Formula; Symmetry; Method; Result
NaTbO2; I41/amd, No. 141; Boltzmann equation in r²SCAN; "relative coherence contribution to the lattice thermal conductivity at 300 K (BTE, r2SCAN) 4.99 %; lattice thermal conductivity anisotropy ratio κ_max/κ_min at 300 K (BTE, r2SCAN) 1.24; r2SCAN phonon thermal conductivity κph in the direction of poorest heat conduction at 300 K 6.02 W m⁻¹ K⁻¹; mean relative spectral width of the phonon modes at 300 K from Boltzmann transport theory at the r²SCAN level 2.87 %; direction-averaged lattice contribution to the thermal conductivity at 300 K from Boltzmann transport theory at the r2SCAN level 7.00 W m⁻¹ K⁻¹"
stannite-type Cu2ZnSiTe4; -; Boltzmann equation in r²SCAN; "relative coherence contribution to the lattice thermal conductivity at 300 K (BTE, r2SCAN) 1.37 %; lattice thermal conductivity anisotropy ratio κ_max/κ_min at 300 K (BTE, r2SCAN) 1.27; lowest directional κL at 300 K (r2SCAN, phonon BTE) 7.31 W m⁻¹ K⁻¹; mean relative spectral width of the phonon modes at 300 K from Boltzmann transport theory at the r²SCAN level 1.02 %; direction-averaged lattice contribution to the thermal conductivity at 300 K from Boltzmann transport theory at the r2SCAN level 8.62 W m⁻¹ K⁻¹; average lattice thermal conductivity at 300 K for a grain size of 50 nm (r2SCAN) 3 W m⁻¹ K⁻¹"